Task: estimate the DFT (r2SCAN) result for La2Ni12P7 (space group P-6).
Answer: reflectivity (450 nm) 41 %, reflectivity (550 nm) 44 %, reflectivity (633 nm) 49 % and reflectivity (650 nm) 51 %

Task: estimate the DFT (r2SCAN) result for IrGa2 (space group Pnma).
Answer: reflectivity (450 nm) 46 %, reflectivity (550 nm) 45 %, reflectivity (633 nm) 45 % and reflectivity (650 nm) 45 %

Task: estimate the DFT (r2SCAN) result for CaAu4Ga2Sn (space group R-3m).
Answer: reflectivity (450 nm) 78 %, reflectivity (550 nm) 73 %, reflectivity (633 nm) 75 % and reflectivity (650 nm) 75 %

Q: What does DFT (r2SCAN) give for Ba2SrCaCu (space group P4/mmm)?
A: The reflectivity (450 nm) is 41 %, the reflectivity (550 nm) is 59 %, the reflectivity (633 nm) is 68 % and the reflectivity (650 nm) is 68 %.

Q: What does DFT (r2SCAN) give for YPd2Al5 (space group Immm)?
A: The reflectivity (450 nm) is 63 %, the reflectivity (550 nm) is 59 %, the reflectivity (633 nm) is 55 % and the reflectivity (650 nm) is 56 %.

Task: estimate the r2SCAN+rVV10 result for K2Sc2Sb2S (space group I4/mmm).
Answer: reflectivity (450 nm) 43 %, reflectivity (550 nm) 34 %, reflectivity (633 nm) 30 % and reflectivity (650 nm) 30 %

Task: estimate the DFT (r2SCAN) result for Nb2RhIr9 (space group P4/mmm).
Answer: reflectivity (450 nm) 64 %, reflectivity (550 nm) 66 %, reflectivity (633 nm) 66 % and reflectivity (650 nm) 65 %

Task: estimate the DFT (r2SCAN) result for La3Pd7Au2 (space group R-3m).
Answer: reflectivity (450 nm) 53 %, reflectivity (550 nm) 54 %, reflectivity (633 nm) 55 % and reflectivity (650 nm) 55 %

Q: What does DFT (r2SCAN) give for Nb2PdS5 (space group C2/m)?
A: The reflectivity (450 nm) is 35 %, the reflectivity (550 nm) is 34 %, the reflectivity (633 nm) is 31 % and the reflectivity (650 nm) is 31 %.

Task: estimate the DFT (r2SCAN) result for HfCu2 (space group I4/mmm).
Answer: reflectivity (450 nm) 46 %, reflectivity (550 nm) 54 %, reflectivity (633 nm) 53 % and reflectivity (650 nm) 53 %

Q: What does DFT (r2SCAN) give for RuIr2Ga4 (space group I4/mmm)?
A: The reflectivity (450 nm) is 57 %, the reflectivity (550 nm) is 62 %, the reflectivity (633 nm) is 57 % and the reflectivity (650 nm) is 56 %.

Q: What does DFT (r2SCAN) give for Zr3NiPd2Zn3 (space group P-62m)?
A: The reflectivity (450 nm) is 54 %, the reflectivity (550 nm) is 58 %, the reflectivity (633 nm) is 59 % and the reflectivity (650 nm) is 59 %.

Task: estimate the DFT (r2SCAN) result for Eu3Rh4Al12 (space group P63/mmc).
Answer: reflectivity (450 nm) 50 %, reflectivity (550 nm) 46 %, reflectivity (633 nm) 45 % and reflectivity (650 nm) 45 %

Q: What does DFT (r2SCAN) give for LiN (space group Immm)?
A: The reflectivity (450 nm) is 56 %, the reflectivity (550 nm) is 53 %, the reflectivity (633 nm) is 56 % and the reflectivity (650 nm) is 55 %.

Q: What does r2SCAN+rVV10 give for CeAuSb (space group P63/mmc)?
A: The reflectivity (450 nm) is 49 %, the reflectivity (550 nm) is 51 %, the reflectivity (633 nm) is 49 % and the reflectivity (650 nm) is 49 %.

Q: What does DFT (r2SCAN) give for Sc2MgGa9 (space group P4/mmm)?
A: The reflectivity (450 nm) is 76 %, the reflectivity (550 nm) is 76 %, the reflectivity (633 nm) is 75 % and the reflectivity (650 nm) is 75 %.